Task: estimate the PBE+U result for B₂MnO₄ in C2/c.
Answer: enthalpy of formation -2.61 eV per atom

Q: What does RPBE give for InAl5P6 in P3m1?
A: The enthalpy of formation is -0.55 eV per atom.

Task: estimate the GGA-PBE result for alpha-quartz silicon(IV) oxide in P3₂21.
Answer: enthalpy of formation -2.69 eV per atom
Experiment gives it a formation enthalpy of -217.75 kcal/mol (α-quartz, 298 K, fluorine bomb calorimetry).

Task: estimate the GGA-PBEsol result for MgPbSSe in Pmm2.
Answer: enthalpy of formation -0.81 eV per atom

Task: estimate the SevenNet-0 (machine-learned potential) result for B₂OsRe₂ in P4/mbm.
Answer: enthalpy of formation -0.05 eV per atom

Task: estimate the TPSS result for C₂GePb₃ in Cmc2₁ (remark: doubtful: it includes the strain energy of another functional's geometry).
Answer: enthalpy of formation 1.17 eV per atom

Task: estimate the RPBE result for Fe2Co3Ni3 in P-4m2.
Answer: enthalpy of formation -0.06 eV per atom

Task: estimate the GGA-PBE result for Ag₃Cu₂Fe₂Ga in Pmmm.
Answer: enthalpy of formation 0.24 eV per atom